r2SCAN run on RhPtIn2 in No. 123 finished: spectral position of the reflectivity minimum = 600 nm, reflectance R(λ_dip) = 41 %
r2SCAN run on Bi3O2(AsO4)2 in P-1 finished: ΔEf = -1.30 eV per atom
r2SCAN run on Y3RhIr2In2Sn in No. 38 finished: modulus of rigidity (G) = 33.7 GPa, Young's modulus (Y) = 92.4 GPa, Poisson's ratio = 0.37, mass per unit volume = 9.64 g/cm^3, B = 117 GPa, elastic anisotropy index Aᵁ = 0.92
r2SCAN run on LaPtAl in No. 57 finished: Al quadrupolar coupling constant CQ (absolute value) = 8.23 MHz, highest-frequency Al NQR line = 2.47 MHz
r2SCAN run on LiPa5Se8 in No. 82 finished: magnetic moment per atom = 0.71 Bohr magnetons per atom
r2SCAN run on MgAl in Cmcm finished: imaginary part of the dielectric constant due to interband transitions at 0.5 eV = 71, imaginary part of the dielectric constant due to interband transitions at 0.75 eV = 78, imaginary part of the dielectric constant due to interband transitions at 1 eV = 49, imaginary part of the dielectric constant due to interband transitions at 1.25 eV = 40, imaginary part of the dielectric constant due to interband transitions at 1.5 eV = 41, imaginary part of the dielectric constant due to interband transitions at 2 eV = 21
r2SCAN+rVV10 run on AuSe2O5 in No. 15 finished: B/G ratio = 1.78, longitudinal elastic wave velocity (vl) = 2.85 km s⁻¹, sound velocity vT (shear mode) = 1.61 km s⁻¹, mean acoustic wave velocity = 1.79 km s⁻¹, T_Debye = 217 K, κ_min = 0.56 W/mK
r2SCAN run on LaSc2Se4 in No. 63 finished: product of resistivity and electron mean free path along the least favourable axis = 80.8 ×10⁻¹⁶ Ω m²
r2SCAN run on MgHf2P3 in No. 164 finished: mean atomic volume = 18.4 Å³ per atom
r2SCAN run on Pd5Te in No. 65 finished: NN Pd–Pd separation = 2.78 Å, nearest-neighbour Pd–Te distance = 2.78 Å
r2SCAN run on MnAl2 in No. 65 finished: ⟨V_Bader⟩(Mn) = 16.4 Å3, ⟨V_Bader⟩(Al) = 13.3 Å3
r2SCAN run on Hf3PdPt2ZnIn2 in No. 38 finished: abs. cross section per particle volume (small sphere in water, 400–700 nm) = 12 μm²/μm³, abs. cross section per particle volume (small sphere in water, 700–1350 nm) = 4.5 μm²/μm³